TASK predicts that oxygen vacancy (V_O) in the vicinity of the HfSiO4/Si(001) interface (0.4 Å inside amorphous HfSiO4 from interface 1 between HfSiO4 and the upper (001) surface of Si, site with 1 Hf + 1 Si coordination) (remark: one site in one model; one charge is only metastable; the same calculation in HSE06 missed its lab check) has a (+1/0) charge transition level above the Si VBM of -0.40 eV.

HSE gives a Si dangling bond (backed by two N and one O) near the interface of Si4O5N2 on Si(001) (1.9 Å into the amorphous Si4O5N2 from interface 1) (remark: one site in one model; this method missed its lab check) a (+1/0) charge transition level above the Si VBM of 1.13 eV.

TASK gives a Si dangling bond (backed by three Si, a centre of the Pb family) near the interface of nitrided SiO2/Si(110) (depth in Si = 1.0 Å, relative to interface 2) (remark: one site in one model; the same calculation in HSE06 failed its lab check) a (0/-1) charge transition level above the Si VBM of 0.64 eV.

r²SCAN predicts that a Si vacancy near the interface of HfO2 on Si(001) (1.7 Å into the Si from interface 1, the upper (001) face of Si against HfO2, at a site bonded to 4 Si) (remark: one site in one model; includes a wider rearrangement of the stack; not converged with the cell's size; the same calculation in HSE06 missed its lab check) has a (+1/-1) charge transition level above the Si VBM of 0.62 eV.

HISS predicts that interstitial hydrogen near the interface between Si3N4 and Si(001) (bonded to 1 N (charge +1) or 2 Si (charge -1), 0.5 Å into Si from interface 1) (remark: one site in one model; a metastable level in HSE06; the H stays a proton, with its electrons on the stack's own atoms; the same calculation in HSE06 missed its lab check) has a (0/-1) charge transition level above the Si VBM of 1.11 eV.

r²SCAN predicts that an O vacancy near the interface of Hf0.5Zr0.5O2/SiO2 on Si(001) (0.9 Å into the amorphous Hf0.5Zr0.5O2 from interface 3, the second interface of SiO2 with Hf0.5Zr0.5O2, at a site bonded to 1 Si + 2 Zr) (remark: one site in one model; one charge is only metastable; the glass itself may hold the carrier; the same calculation in HSE06 missed its lab check) has a (+1/0) charge transition level above the Si VBM of -0.57 eV and a (0/-1) charge transition level above the Si VBM of 1.01 eV.